Simulation summary

r2SCAN predicts that Ca2AgIn3 [Pmm2] has an average net Bader charge per Ca atom of 1.37 e, an average net Bader charge per Ag atom of -0.81 e and an average net Bader charge per In atom of -0.64 e. r2SCAN+rVV10 gives Cl2 Fr2 Hg1 I2 [P2₁/m, no. 11] an average net Bader charge per Fr atom of 0.86 e, an average net Bader charge per Hg atom of 0.57 e, an average net Bader charge per I atom of -0.44 e and an average net Bader charge per Cl atom of -0.70 e. r2SCAN+U predicts that KNaV4O9·2H2O [C2/c] has an average net Bader charge per K atom of 0.89 e, an average net Bader charge per Na atom of 0.90 e, an average net Bader charge per V atom of 2.10 e, an average net Bader charge per O atom of -1.15 e and an average net Bader charge per H atom of 0.62 e. r2SCAN predicts that Rh2 Sn1 [Pnma, no. 62] has an average net Bader charge per Rh atom of -0.42 e and an average net Bader charge per Sn atom of 0.85 e. r2SCAN predicts that Au3 Ca1 Pt2 [P6/mmm, no. 191] has an average net Bader charge per Ca atom of 1.52 e, an average net Bader charge per Pt atom of -0.45 e and an average net Bader charge per Au atom of -0.21 e. r2SCAN gives Ti5Zn2C3 [R-3m] an average net Bader charge per Ti atom of 1.55 e, an average net Bader charge per Zn atom of -0.89 e and an average net Bader charge per C atom of -2.00 e. r2SCAN predicts that La12YAl3 [P4/mmm] has an average net Bader charge per La atom of 0.39 e, an average net Bader charge per Y atom of 0.07 e and an average net Bader charge per Al atom of -1.58 e. r2SCAN+rVV10 predicts that Au1 Cs1 I2 [C2/m, no. 12] has an average net Bader charge per Cs atom of 0.82 e, an average net Bader charge per Au atom of -0.03 e and an average net Bader charge per I atom of -0.39 e. r2SCAN gives Ag1 Cu2 Mg1 [Pmmn, no. 59] an average net Bader charge per Mg atom of 1.59 e, an average net Bader charge per Cu atom of -0.42 e and an average net Bader charge per Ag atom of -0.75 e. r2SCAN predicts that Al1 Mn2 Sc1 [P4mm, no. 99] has an average net Bader charge per Sc atom of 1.24 e, an average net Bader charge per Mn atom of -0.39 e and an average net Bader charge per Al atom of -0.45 e. r2SCAN predicts that La5Ag4 [C2/m] has an average net Bader charge per La atom of 1.04 e and an average net Bader charge per Ag atom of -1.31 e. r2SCAN+rVV10 gives SrCaHgP2 [Cmc21] an average net Bader charge per Sr atom of 1.45 e, an average net Bader charge per Ca atom of 1.41 e, an average net Bader charge per Hg atom of -0.14 e and an average net Bader charge per P atom of -1.36 e. r2SCAN gives Ca1 F6 Mg1 Na2 [P2₁/c, no. 14] an average net Bader charge per Na atom of 0.91 e, an average net Bader charge per Ca atom of 1.66 e, an average net Bader charge per Mg atom of 1.79 e and an average net Bader charge per F atom of -0.88 e. r2SCAN predicts that Ag2 Ca3 Zn1 [Cmmm, no. 65] has an average net Bader charge per Ca atom of 1.32 e, an average net Bader charge per Ag atom of -1.35 e and an average net Bader charge per Zn atom of -1.26 e. r2SCAN gives Ir2 Zn1 Zr3 [Pmma, no. 51] an average net Bader charge per Zr atom of 1.55 e, an average net Bader charge per Ir atom of -1.95 e and an average net Bader charge per Zn atom of -0.74 e. r2SCAN+U gives O9 Sr3 Ta1 Ti2 [P3̄m1, no. 164] an average net Bader charge per Sr atom of 1.63 e, an average net Bader charge per Ti atom of 2.26 e, an average net Bader charge per Ta atom of 2.91 e and an average net Bader charge per O atom of -1.37 e.